Computed values

[HSE06 on r2SCAN geometries] a-In-Zn-O (cation ratio In:Zn = 1:3), O atom (bonded to 3 In and 1 Zn; 3.11 Å from the defect) at an O vacancy (charge +2; the missing O was bonded to 1 In and 3 Zn; nearest metals Zn at 2.1 Å, Zn at 2.1 Å, In at 2.5 Å, Zn at 2.8 Å and In at 3.3 Å) (remark: such values missed their lab check; a learned potential made the glass): quadrupole coupling C_Q of ¹⁷O = 2.62 MHz
[optB88-vdW//rev-vdW-DF2] the reaction MoH2Cp2* + H* → MoHCp2* + H2* on Mo(110) precovered with 11.4 H per nm², 1.75 nm² cell (remark: the same calculation in rev-vdW-DF2 missed its lab check on clean surfaces' barriers; the barrier may be far too high, as the path may not begin at the reactant's lowest pose; the clean surface was searched harder than the layer; the clean surface's cell may differ in width; the clean surface's value is doubtful): energy of the transition state less that on the clean surface, both relative to the gas = 1.23 eV